Simulation summary

Ni2SbTe2 (space group P63/mmc) / DFT-HSE06 / calculated band gap with spin-orbit coupling 0.00 eV
La4HfN5 (space group I4) / DFT-r2SCAN / calculated band gap with spin-orbit coupling 0.00 eV